{"compound": "orthorhombic Zr4BN", "space_group": "Imma, no. 74", "method": "r2SCAN", "first-step magnesium uptake by weight of starting material [%]": 9.4}
{"compound": "rhombohedral Hf2NiGa3", "space_group": "R-3m, no. 166", "method": "r2SCAN", "first-step magnesium uptake by weight of starting material [%]": 1.3}
{"compound": "orthorhombic Ni8SiP2", "space_group": "Immm, no. 71", "method": "r2SCAN", "first-step magnesium uptake by weight of starting material [%]": 2.4}
{"compound": "Zr2S", "space_group": "P63/mmc", "method": "r2SCAN", "first-step magnesium uptake by weight of starting material [%]": 11.3}
{"compound": "Sr3MgO", "space_group": "Pm-3m", "method": "r2SCAN+rVV10", "first-step magnesium uptake by weight of starting material [%]": 24.1}
{"compound": "monoclinic CuNbTe2", "space_group": "P21/m, no. 11", "method": "r2SCAN", "first-step magnesium uptake by weight of starting material [%]": 3.9}
{"compound": "tetragonal Hf8N5", "space_group": "P-4m2, no. 115", "method": "r2SCAN", "first-step magnesium uptake by weight of starting material [%]": 12.2}
{"compound": "Sr2ScO3", "space_group": "Immm", "method": "r2SCAN", "first-step magnesium uptake by weight of starting material [%]": 9.1}